When Sc/Sb co-substituted anatase TiO2 with 2 Sc and 2 Sb on the Ti sublattice per 8 f.u. (most stable configuration found, fully relaxed cell, P2221 symmetry) is calculated with r2SCAN+rVV10 (remark: not checked against measurements), the average Sc bond length is 2.081 Å, the effective coordination number (ECN) of scandium is 5.9, the average Ti bond length is 1.951 Å, the effective coordination number (ECN) of titanium is 5.8, the average Sb bond length is 1.977 Å and the effective coordination number (ECN) of antimony is 6.

When perovskite SrTiO3 with 4 Sr replaced by La and 4 Ti by Sc in a supercell of 8 formula units (one SQS realization, zero-stress geometry, s.g. P1) is calculated with r2SCAN+rVV10 (remark: not checked against measurements), the average Sc bond length is 2.073 Å, the minimum first-shell bond length R_min of Sc is 2.029 Å, the effective coordination number (ECN) of scandium is 5.9, the maximum displacement of scandium atoms from their ideal sites is 0.05 Å and the maximum displacement of oxygen atoms from their ideal sites is 0.51 Å.

When perovskite CaTiO3 with 1 Sc_Ti and 1 Ta_Ti substitutions in 8 formula units (most stable configuration found, fully relaxed cell, P1 symmetry) is calculated with r2SCAN+rVV10 (remark: not checked against measurements), the average Sc bond length is 2.063 Å, the minimum first-shell bond length R_min of Sc is 2.056 Å, the effective coordination number (ECN) of scandium is 6, the maximum displacement of scandium atoms from their ideal sites is 0.01 Å and the maximum displacement of oxygen atoms from their ideal sites is 0.57 Å.

We ran r2SCAN+rVV10 on rutile-phase TiO2 containing 4 Sc and 4 Ta in place of Ti atoms per 8 formula units (lowest-energy config. found, stress = 0, SG P-421m) (remark: not checked against measurements) and found that its average Sc bond length is 2.101 Å, its minimum first-shell bond length R_min of Sc is 2.069 Å, its effective coordination number (ECN) of scandium is 6, its maximum displacement of scandium atoms from their ideal sites is 0.00 Å, its average Ta bond length is 1.984 Å and its minimum first-shell bond length R_min of Ta is 1.931 Å.